r²SCAN+rVV10 gives the reaction [C6H4N3]* + Hf(NMe2)4 → NMe2* + [C6H4N3]Hf(NMe2)3 (Hf(NMe2)4 = tetrakis(dimethylamido)hafnium) at a full inhibitor layer of benzotriazole (bound by benzotriazole + OH* → C6H4N3* + H2O; 2.1 per nm²), less one molecule per cell, on a-SiO₂ (4.1 OH/nm²) (1.45 nm² supercell) (remark: an unconfirmed saddle; one patch of a glass that a learned potential made; the reference layer relaxed to a lower form; the slab has a lower form) an atoms-in-molecules (AIM) charge of the reacting Si atom at the transition state of 3.29 e and an atoms-in-molecules (AIM) charge of the reacting Hf atom at the transition state of 2.44 e.
PBEsol ΔSCF on r²SCAN+rVV10 geometries predicts that a surface Zr atom (bonded to 6 O, and to O of the adsorbate; 1.4 Å below the adsorbate-free surface's top heavy atom; one of 3 alike) beside intact adsorbed Mo(CO)6 on bare monoclinic ZrO2(-111) (coverage 0.75 per nm²) (remark: its lab check passed, but had no case like this; its calibration, in a metal, may not carry over; less sure, as electrons probably drifted into a level that the hole pulls down; less sure for a transition metal in a compound) has a Zr 3d5/2 binding energy (referenced to the vacuum level of the adsorbate-free surface, calibrated to one measured line) of 186.43 eV.